Calculations on Ba5Al6 (space group P-6m2) with PET-OMat-S (machine-learned potential) yield a G_Hill of 13.81 GPa, a Hill-averaged Young's modulus of 35.20 GPa, a second-order elastic constant C11 of 45.74 GPa, a second-order elastic constant C12 of 8.31 GPa, a second-order elastic constant C13 of 18.62 GPa and a second-order elastic constant C33 of 56.39 GPa.

Calculations on VNi2Te6 (space group C2/m) (at 6 GPa) with rVV10 yield a magnetic moment of 0.2 μB per atom.

With BEEF-vdW, we obtain for rhombohedral Cd3Pb2Se4Te (space group No. 160) an E_form of -0.5 eV per atom.

Calculations on CsMnCl3 (space group Pm-3m) (+3% biaxial strain in the (001) plane, other dimensions held) with DFT (PBEsol) yield a magnetic moment of 0.0 μB per atom.

Calculations on monoclinic Mg2Au3Ag4 (space group No. 12) with EAM (force field) yield a G_Hill of 23.25 GPa, a Hill-averaged Young's modulus of 64.61 GPa, a VRH Poisson's ratio of 0.390, a longitudinal wave speed c_L in a polycrystal of 3.397 km/s, an aggregate shear-wave velocity V_S of 1.445 km/s and a Debye temperature from elastic constants of 186.5 K.

Calculations on orthorhombic CaMn2O3 (space group No. 65) with BEEF-vdW yield a density of states within about 0.2 eV of the Fermi energy of 0.401 states/eV per atom, a spin polarization near the Fermi level of -31.24 % and a max. atomic spin moment m_s of 3.399 Bohr magnetons.

Calculations on monoclinic Si3Se4 (space group No. 12) with DFT (r2SCAN) yield an average Si-site bond length (6 nearest neighbors) of 2.633 Å.

With PET-OMat-S (machine-learned potential), we obtain for NiAg5In4 (space group C2/m) a mean atomic volume of 21 Å^3/atom.

With r2SCAN+rVV10+SOC, we obtain for HfTaSe4 (space group P-3m1) a mean atomic volume of 24 Å^3/atom.

Calculations on FePd2Ga (space group P4/mmm) with hybrid DFT (HSE06) yield a density of states within about 0.2 eV of the Fermi energy of 0.269 states/eV per atom, a spin polarization near the Fermi level of -37.51 % and a max. atomic spin moment m_s of 3.491 Bohr magnetons.

With HSE06+D3, we obtain for orthorhombic CClF3 (space group No. 36) a D_calc of 2.054 g cm⁻³ and a mean NN distance of 1.414 Å.

With r2SCAN+rVV10, we obtain for trigonal NiTe2O6F2 (space group No. 147) a max. atomic spin moment m_s of 1.622 Bohr magnetons.